{"formula": "TlNaSe₂", "sg": "R3̄m", "xc": "r2SCAN+rVV10", "remark": "doubtful", "harmonic average of the effective mass of holes over crystal directions [m₀]": 0.680}